Calculated properties

orthorhombic cerium sulfide iodide (CeSI) [Pbca] / GGA-PBEsol / maximum spin magnetic moment on a single atom 0.914 Bohr magnetons
bismuth selenobromide (BiSeBr), neutral Bi$_{Br}$ center in a sheet, 36 atoms/cell / r2SCAN+rVV10 (remark: doubtful: differences from other cells or methods may come from unequal k-meshes, smearings or other settings) / maximum spin magnetic moment on a single atom 0.984 Bohr magnetons
orthorhombic TaBi$_{3}$O$_{7}$ [C222$_{1}$], W$_{Ta}$ center, 1/4 substitution / HSE (remark: doubtful: differences from other cells or methods may come from unequal k-meshes, smearings or other settings) / maximum spin magnetic moment on a single atom 0.446 Bohr magnetons
In2MnHf2S6 [C2/m] / HSE / maximum spin magnetic moment on a single atom 4.476 Bohr magnetons
orthorhombic Cu$_{2}$K$_{3}$O$_{4}$ [Cmcm] / r2SCAN+D3(BJ) / maximum spin magnetic moment on a single atom 0.586 Bohr magnetons
trigonal BiRh$_{2}$Ba$_{3}$O$_{9}$ [P$\bar{3}$m1] / DFT-LDA (remark: doubtful) / maximum spin magnetic moment on a single atom 0.036 Bohr magnetons
rhombohedral GdBaO$_{3}$ [R$\bar{3}$c], (10$\bar{1}$0) surface, 5.3 Å thick layer / HSE / maximum spin magnetic moment on a single atom 6.745 Bohr magnetons
triclinic CuFeK$_{2}$C$_{6}$N$_{6}$ [P$\bar{1}$] / DFT-LDA / maximum spin magnetic moment on a single atom 0.549 Bohr magnetons
monoclinic AlCdAgTe$_{3}$ [Cm], Co$_{Al}$ center, 1/6 substitution / ωB97X / maximum spin magnetic moment on a single atom 2.468 Bohr magnetons
hexagonal neptunium trichloride (NpCl$_{3}$) [P6$_{3}$/m] / LDA+U / maximum spin magnetic moment on a single atom 4.025 Bohr magnetons
orthorhombic WMnGa$_{2}$O$_{8}$ [Cmmm] / r²SCAN / maximum spin magnetic moment on a single atom 2.602 Bohr magnetons
tetragonal AlFeSr$_{2}$O$_{6}$ [P4/mmm], Si$_{Al}$ center, 1/4 substitution / HSE12s / maximum spin magnetic moment on a single atom 3.573 Bohr magnetons
1T-vanadium diselenide / HSE06+D3(BJ) / maximum spin magnetic moment on a single atom 1.417 Bohr magnetons
monoclinic Ni$_{2}$MnS$_{6}$ [C2/m], two-dimensional crystal, 1 ML / HISS / maximum spin magnetic moment on a single atom 3.452 Bohr magnetons
orthorhombic MoKCsOF$_{5}$ [Imm2] / HSE / maximum spin magnetic moment on a single atom 0.909 Bohr magnetons
monoclinic Cu$_{4}$Tl$_{3}$NaTe$_{2}$O$_{12}$ [C2/m] / AK13 (remark: not the ground state) / maximum spin magnetic moment on a single atom 0.624 Bohr magnetons
orthorhombic VZnO$_{3}$ [Pnma], (100) surface, 10.2 Å thick layer / r²SCAN / maximum spin magnetic moment on a single atom 1.160 Bohr magnetons / DOS near E$_{F}$ (about ±0.2 eV) 0.161 states/eV per atom / near-E$_{F}$ spin polarization 100 %
Sr$_{7}$Ba$_{2}$, slab cut parallel to the (10$\bar{1}$1) plane, ≈10-Å-thick layer, film plane {811} in the underlying cubic frame, outermost Sr exchanged for Eu / HISS / maximum spin magnetic moment on a single atom 7.256 Bohr magnetons
monoclinic MnSbS$_{2}$Br [C2/m] / revTPSS / maximum spin magnetic moment on a single atom 4.443 Bohr magnetons
monoclinic silver dichromate (Ag$_{2}$Cr$_{2}$O$_{7}$) [C2/m], vanadium on the chromium site, 1/6 substitution / r²SCAN / maximum spin magnetic moment on a single atom 0.157 Bohr magnetons
γ-MnO2 [C2/m], (001) surface, 6.0 Å film / GGA-PBEsol (remark: not the ground state) / maximum spin magnetic moment on a single atom 2.558 Bohr magnetons
cubic Mn$_{5}$CuS$_{8}$ [F$\bar{4}$3m] / HISS / maximum spin magnetic moment on a single atom 4.098 Bohr magnetons
monoclinic RuKO$_{3}$ [P2$_{1}$/c] / WC (remark: doubtful: the k-mesh, or the interpolation on it, may be too coarse) / maximum spin magnetic moment on a single atom 0.147 Bohr magnetons
rhombohedral CrKSeTe [R3m] / TM / maximum spin magnetic moment on a single atom 3.108 Bohr magnetons
orthorhombic NiTeO$_{4}$ [Imma], (110) surface, 8.5 Å thick layer / HISS (remark: not the ground state) / maximum spin magnetic moment on a single atom 1.105 Bohr magnetons
fluorite neptunium dioxide / r2SCAN+SOC / maximum spin magnetic moment on a single atom 2.911 Bohr magnetons / maximum absolute m$_{orb}$ over all atomic sites 1.463 Bohr magnetons
Ba2RuO2Se2 [C2/m] / HSE12s / maximum spin magnetic moment on a single atom 1.398 Bohr magnetons
tetragonal ZnMn$_{6}$GeN$_{2}$ [P4/mmm], neutral N$_{Zn}$ center, 40 atoms/cell / r²SCAN / maximum spin magnetic moment on a single atom 3.420 Bohr magnetons
trigonal CoOsBaO$_{6}$ [P312] / PBEsol+U / maximum spin magnetic moment on a single atom 2.777 Bohr magnetons
NiSiO3 [C2/c], neutral Ni vacancy (4-fold site), 40-atom cell / r²SCAN / maximum spin magnetic moment on a single atom 1.937 Bohr magnetons
cubic CrSbSe [P2$_{1}$3], (001) surface, 6.3 Å thick layer / HSE / maximum spin magnetic moment on a single atom 3.421 Bohr magnetons
orthorhombic VZnMgO$_{4}$ [Imma] / HSE / maximum spin magnetic moment on a single atom 0.955 Bohr magnetons